Simulation summary

Lu2CN2O2 [P63/mmc] (on the lattice of In2CN2O2) was studied in r²SCAN, where its mean electron effective mass equals 0.66 electron masses.